At the rev-vdW-DF2//PBE0-D3(BJ) level, the gas-phase reaction IrH(PF3)4 → IrH(PF3)3 + PF3 (remark: not checked against measurements) shows a reaction enthalpy at 298 K of 140.0 kJ/mol. According to r2SCAN, CSL Σ5 symmetric tilt grain boundary on (210), tilt axis [001], in fcc Ir has a radius of the largest interstitial hole, to the nearest nucleus of 2.25 Å. According to r2SCAN with HSE06 band edges, a C interstitial (C_i) in hafnon (hafnium silicate) (remark: a lower state may be missing) has a zero phonon line (hole capture at charge +1) of 3.64 eV, a relaxation energy (hole capture at charge +1) of 1.92 eV and an emission width at 300 K (hole capture at charge +1) of 1.00 eV. According to HSE06 on r2SCAN+rVV10 geometries, lanthanum- and yttrium-doped Pca2_1 ZrO2 with the two dopants on 3.12% and 3.12% of the cation sites respectively and 1.56% of the O sites vacant for charge compensation (no applied stress, Zr30LaYO63 quasirandom supercell (one configuration), homogeneous reversal via polar-spacer layer interchange) has a theoretical band gap (at the transition state) of 5.1 eV. At the PBEsol ΔSCF on r2SCAN+rVV10 geometries level, a C atom (in a molecule with no bond to the surface; bonded to 2 H, N and C; one of 2 alike) of intact adsorbed trimethyl(pyrrolidino)silane on (101) surface of α-cristobalite SiO2 with a single-silanol density of 4.9 nm⁻² (adsorbed at an areal density of 0.61/nm²) (remark: its lab check passed, but had no case like this) shows a core-level C 1s binding energy (from the vacuum level of the adsorbate-free surface, calibrated to one measured line) of 291.20 eV. According to r2SCAN+rVV10, a Ruddlesden-Popper Sr2TiO4 supercell (4 f.u.) in which Zr replaces 2 of the Ti atoms (lowest arrangement found, stress-free, space group P21/c, the ideal Ruddlesden-Popper cell's axes a ≤ b) (remark: this method missed its lab check) has a soft-mode frequency along a of 137 cm-1, a soft-mode frequency along b of 137 cm-1, a soft-mode frequency along c of 201 cm-1, a soft-mode share of the ionic permittivity along a of 0.23, a soft-mode share of the ionic permittivity along b of 0.23 and a soft-mode share of the ionic permittivity along c of 0.19. According to ωB97M-V//ωB97X-D3(BJ), the gas-phase dissociative ionization e⁻ + Pd(hfac)2 → Pd(hfac) + hfac⁺ (rearranged) + 2 e⁻ (hfac: hexafluoroacetylacetonato) (remark: not checked against measurements) has a thermochemical threshold energy at 0 K of 13.31 eV. At the LAK on r2SCAN geometries level, InGaZnO4 (R3m) with Ti on 6.25% of the Zn sites (7.7×10²⁰ cm⁻³) (crystal with Ga and Zn in separate layers, periodic array of neutral dopants, at the undoped r2SCAN lattice, no spin-orbit coupling) (remark: the same calculation in HSE06 missed its lab check; the Fermi level is uncertain) shows a Fermi level above the valence band edge of 3.380 eV and a rise of the absorption edge of 1.424 eV. At the RPA@PBEsol//r2SCAN+rVV10 level, NH3 adsorbed on Cl-terminated Si(111), with one Cl on each top Si atom (adsorbed without dissociation, 0.87/nm²) (remark: not checked against measurements) shows an adsorption energy (negative if bound) of -0.09 eV. At the r2SCAN+rVV10 level, BuSH adsorbed on bare Cu2O(111) (adsorbed without dissociation, 0.81/nm²) (remark: not checked against measurements) shows an adsorption energy (negative if bound) of -1.83 eV. According to r2SCAN+rVV10, a free-standing (0001) film of 8 cation layers cut from layered hexagonal (P63/mmc) AlN (Miller indices referred to a 3.3 × 3.3 × 4.1 Å cell, clean surface) (remark: not checked against measurements) has a spacing between cation layers 1 and 2 (counted from the surface, mean of both faces) of 2.003 Å, a spacing between cation layers 2 and 3 (counted from the surface, mean of both faces) of 2.074 Å, a spacing between cation layers 3 and 4 (counted from the surface, mean of both faces) of 2.061 Å and a spacing between cation layers 4 and 5 (counted from the surface, mean of both faces) of 2.064 Å. At the LAK + Boltzmann transport with a constant mean free path level, tetragonal NiRhAs (P4/nmm) (r²SCAN geometry) (remark: not checked against measurements) shows a transverse orbital magnetoresistance Δρ/ρ (averaged over three axes, with field times mean free path at 100 T nm) of 1.2 %, a transverse orbital magnetoresistance Δρ/ρ (averaged over three axes, with field times mean free path at 1000 T nm) of 42 %, a longitudinal orbital magnetoresistance Δρ/ρ (averaged over three axes, with field times mean free path at 100 T nm) of 1.3 % and a longitudinal orbital magnetoresistance Δρ/ρ (averaged over three axes, with field times mean free path at 1000 T nm) of 28 %. At the HSE06-D3(BJ)//r2SCAN+rVV10 level, the reaction Hf* + F* + SiCl4(g) → HfCl* + SiFCl3(g) at a top Hf atom (originally bonded to 6 F) on HfOF2 in the amorphous phase (periodic surface cell, 1.39 nm² in area) (remark: not checked against measurements; one site of one small amorphous model) shows a reaction energy of the ligand's uptake of -0.27 eV. At the LDA on r2SCAN+rVV10 geometries level, Y in place of Zr at the 180° domain wall on (100) in polar orthorhombic (Pca21) ZrO2 (with the tetragonal pattern reversed and the polar layers in register, charge -1, defect at (0, 0, 0) of the non-polar parent's cell, one defect per 51 Å² of wall, wall moving with oxygen crossing the cation plane) (remark: not checked against measurements) shows a barrier for the same area of wall without the defect of 0.103 eV. At the scalar-relativistic r2SCAN level, the chlorine–copper neutral-atom pair in isolation (lowest-lying electronic state obtained) shows a highest occupied orbital energy (1.8 Å apart) of -6.14 eV. According to HSE06-D3(BJ)//r2SCAN+rVV10, the reaction O-H* + MoCl5 → O-MoCl4* + HCl at a full inhibitor layer of acetic acid (bound by AcOH + OH* → C2H3O2* + H2O; 5.4 per nm²), less one molecule per cell, on amorphous Al2O3 with 7.2 OH per nm² (1.11 nm² cell) (remark: not checked against measurements; a surface atom is drawn up, over an unknown barrier; one patch of a glass that a learned potential made; the reference layer relaxed to a lower form; the slab has a lower form) has a reaction energy (from the separated reactants to the adsorbed products) of -0.73 eV and a reaction energy (from the separated reactants to the separated products) of -0.16 eV.